At the r2SCAN level, TiRuAs [P-62m] shows a small-sphere absorption in water over the 400–700 nm range of 11 μm²/μm³ and a small-sphere absorption in water over the 700–1350 nm range of 3.9 μm²/μm³.
According to r2SCAN, NdAu₃Al₇ [R3̄c] has a small-sphere absorption in water over the 400–700 nm range of 10 μm²/μm³ and a small-sphere absorption in water over the 700–1350 nm range of 3.3 μm²/μm³.
According to r2SCAN, Y₂Ni₄Zn₅ [Fmmm] has a small-sphere absorption in water over the 400–700 nm range of 17 μm²/μm³ and a small-sphere absorption in water over the 700–1350 nm range of 5.3 μm²/μm³.
According to r2SCAN, LaMgCu₂Ge₂ [P3̄m1] has a small-sphere absorption in water over the 400–700 nm range of 15 μm²/μm³ and a small-sphere absorption in water over the 700–1350 nm range of 8.0 μm²/μm³.
At the r2SCAN level, Rh₅Zn₃ [Cmmm] shows a small-sphere absorption in water over the 400–700 nm range of 14 μm²/μm³ and a small-sphere absorption in water over the 700–1350 nm range of 3.0 μm²/μm³.
At the r2SCAN level, Sc₄IrCu₃ [P4/mmm] shows a small-sphere absorption in water over the 400–700 nm range of 23 μm²/μm³ and a small-sphere absorption in water over the 700–1350 nm range of 9.2 μm²/μm³.
At the r2SCAN level, V₂MnCoIr₂Ga₂ [P4̄m2] shows a small-sphere absorption in water over the 400–700 nm range of 9.5 μm²/μm³ and a small-sphere absorption in water over the 700–1350 nm range of 5.3 μm²/μm³.
At the r2SCAN level, Mg2Pd6Au [P42/mnm] shows a small-sphere absorption in water over the 400–700 nm range of 18 μm²/μm³ and a small-sphere absorption in water over the 700–1350 nm range of 4.7 μm²/μm³.